Computed values

We ran DFT (LDA) on Cr2MoFe in Fm-3m, no. 225 (remark: not the ground state; doubtful) and found that its mean Fermi velocity is 1.796 10⁵ m/s. When MnFe2Pt in I4/mmm, no. 139 (using the MnFe2Ni cell parameters) is calculated with MACE-MPA-0 (machine-learned potential), the lowest optical phonon at the zone centre (negative if imaginary) is 182.0 cm⁻¹.